Calculated properties

Q: What does ωB97X-D3(BJ) give for an intermediate in the oxidative addition reaction Ru(CH₂CHCH₂)₂ + SiH₂Cl₂ → RuH(CH₂CHCH₂)₂(SiHCl₂) in the gas phase (singlet, with both the old and the new bonds)?
A: The ΔS(298 K, 1 bar) relative to separated reactants is -184.3 J/(mol K) and the sum of Hirshfeld atomic charges Σq over the fragment from reactant 1 is 0.26 e.

Q: What does ωB97M-V//ωB97X-D3(BJ) give for the gas-phase dissociation IrCp(CO)(PMe3)⁺ → IrCp(PMe3) + CO⁺ (remark: not checked against measurements)?
A: The D(0 K) is 10.94 eV.